Calculated properties

- rhombohedral AlO$_3$V (space group R$\bar{3}$): r2SCAN+U density 4.48 g/cm³, energy above competing phases 24 meV/atom
- BaGd12Cu3O23F (space group P1), (100) surface: DFT-r2SCAN (remark: may be polar) surface energy 0.98 J/m²
- orthorhombic Hf$_2$NO$_2$Ta (space group Amm2): DFT-r2SCAN shear modulus 158 GPa, Young's modulus 392 GPa
- orthorhombic O$_{48}$SnSr$_{15}$Ti$_{16}$ (space group Fmm2), no spin: DFT-HSE06 formation energy -3.21 eV per atom
- monoclinic Mo$_5$N$_9$Ta (space group Cm), (113) face: DFT-r2SCAN surface energy 2.16 J/m²
- cubic FrSm$_{63}$ (space group Fm$\bar{3}$m): DFT-PBEsol formation energy 0.04 eV per atom
- triclinic ordered CsK$_{0.75}$Na$_{0.25}$WS$_4$ (space group P1), (011) face, against: water: r2SCAN+rVV10 semilocal ionisation energy 5.37 eV, semilocal electron affinity 3.30 eV
- rhombohedral AgLi$_3$S$_6$Se$_2$Y$_4$ (space group R$\bar{3}$m): DFT-r2SCAN volume 21.4 Å³ per atom